DFT results

DFT (PBEsol) gives Ni segregated to the (21-31) twin boundary of hcp Ru (one impurity atom per 0.93 nm²) (remark: the same calculation in r2SCAN missed its lab check) an energy change on moving the solute from a substitutional site in bulk Ru to the most stable segregation site of -0.61 eV.